Simulation summary

The (10-10) surface of La2Cu3Al (P63/mmc) (4.8 Å film) was studied in r2SCAN meta-GGA, where its work function equals 2.38 eV.
The (110) surface plane of lanthanum cobalt nitride (La6Co2N) (No. 12) (3.7 Å thick film) was studied in r2SCAN meta-GGA, where its work function equals 2.30 eV.
Within optB88-vdW, the (010) surface plane of Pd-Au compound Pd3Au4 (No. 71) (7.9 Å thick film) is found to have a work function of 5.55 eV.
The (10-10) surface of TiCu3Al2 (P63/mmc) (7.1 Å film) was studied in HSE06 hybrid DFT, where its work function equals 4.22 eV.
The (100) surface of YCo2AlC (Cmcm) (7.6 Å film) was studied in r2SCAN+rVV10, where its work function equals 4.27 eV.
Within r2SCAN+D3(BJ), Bi substituting for Te (next to 3 Ga) in a sheet of In2Ga4Te3S3 (1 in 9) (remark: doubtful) is found to have a work function of 5.53 eV.
Within HSE06 hybrid DFT, the Nb2BAs(11-20) surface (No. 194) (5.0 Å thick film) is found to have a work function of 4.23 eV.
Within r2SCAN+SOC, the (001) surface plane of barium copper selenide (BaCuSe2) (No. 129) (9.4 Å thick film) is found to have a work function of 4.83 eV.
Within DFT (PBEsol), a (110) film of Ta3In (about 7 Å thick, with Mg for the outermost In) is found to have a work function of 4.69 eV.
The (010) surface plane of calcium iridium boride (CaIr2B2) (No. 70) (9.2 Å thick film) was studied in DFT (PBEsol), where its work function equals 4.53 eV.
The (10-10) surface plane of Cr-Ni compound CrNi5 (No. 189) (7.4 Å thick film) was studied in r2SCAN meta-GGA (remark: doubtful), where its work function equals 4.22 eV.
Within HSE06 hybrid DFT, the Ti3VC2N2(010) surface (No. 12) (7.5 Å thick film) is found to have a work function of 3.60 eV.
A film with its surfaces parallel to the (10-10) planes of Fe-Sn compound Fe3Sn (approx. thickness 9 Å, Pb instead of the outermost Sn) was studied in HSE06 hybrid DFT (remark: doubtful), where its work function equals 4.26 eV.
Within HSE12, the (100) surface plane of Ir-Cu-Zn-Ga compound IrCuZnGa (No. 119) (3.8 Å thick film) (remark: doubtful) is found to have a work function of 4.21 eV.
An isolated sheet of Hf2SnSe5Te (No. 8) (layer count 1) was studied in rVV10 (remark: doubtful), where its work function equals 5.65 eV.
Within r2SCAN meta-GGA, the (100) surface plane of Au-Ag compound AuAg2 (No. 71) (5.7 Å thick film) is found to have a work function of 4.28 eV.
The (10-10) surface plane of Sr-La-Ag compound Sr2LaAg6 (No. 191) (21.3 Å thick film) was studied in r2SCAN meta-GGA, where its work function equals 3.18 eV.
The (001) surface plane of V-Au compound VAu8 (No. 139) (6.0 Å thick film) was studied in HSE06 hybrid DFT (remark: not the ground state; doubtful), where its work function equals 4.74 eV.
Within HSEsol, the (100) surface plane of scandium hafnium germanide (Sc2HfGe2) (No. 127) (7.1 Å thick film) is found to have a work function of 3.72 eV.
Within r2SCAN+D3(BJ)-ATM+SOC, the (110) surface of MnP-type ZrTe (Pnma) (10.0 Å film) is found to have a work function of 3.83 eV.
The (101) surface plane of Pt-Pd-Cu compound Pt2Pd3Cu (No. 123) (10.7 Å thick film) was studied in DFT (PBEsol), where its work function equals 5.04 eV.
The (10-11) surface plane of barium gallium germanide (BaGa2Ge2) (No. 164) (10.0 Å thick film) was studied in r2SCAN+rVV10 (remark: doubtful), where its work function equals 3.36 eV.
The (101) surface plane of Pd-Ni-Al compound PdNi2Al3 (No. 123) (8.3 Å thick film) was studied in r2SCAN meta-GGA, where its work function equals 4.49 eV.
The (110) surface plane of platinum silver boride (Pt2AgB) (No. 11) (12.5 Å thick film) was studied in r2SCAN meta-GGA, where its work function equals 4.97 eV.
The (100) surface plane of Ca-Ti-Ir compound CaTi2Ir2 (No. 139) (6.3 Å thick film) was studied in BLYP, where its work function equals 2.72 eV.
Within HSE06 hybrid DFT, the hafnium diantimonide(101) surface (No. 140) (6.8 Å thick film) is found to have a work function of 4.43 eV.
The (110) surface plane of Y-Sc-Ag-Cu compound YScAgCu (No. 99) (11.9 Å thick film) was studied in r2SCAN+SOC, where its work function equals 3.39 eV.
Within r2SCAN meta-GGA, the (100) surface plane of Ca-Mg-Ir compound CaMg2Ir (No. 63) (10.6 Å thick film) is found to have a work function of 3.36 eV.
The (10-10) surface plane of Cu-Al compound Cu11Al (No. 189) (3.8 Å thick film) was studied in r2SCAN+D3(BJ) (remark: doubtful), where its work function equals 4.40 eV.
Within HSE12s, the (100) surface plane of calcium manganese iron germanide (CaMnFeGe2) (No. 119) (7.7 Å thick film) (remark: doubtful) is found to have a work function of 3.84 eV.
The (100) surface plane of magnesium ruthenium phosphide (Mg2Ru2P) (No. 127) (6.0 Å thick film) was studied in HSEsol (remark: doubtful: the k-mesh, or the interpolation on it, may be too coarse), where its work function equals 3.52 eV.
The (110) surface plane of Hf-Zr-Rh compound Hf4ZrRh (No. 123) (6.8 Å thick film) was studied in rMS-RPBEl, where its work function equals 3.75 eV.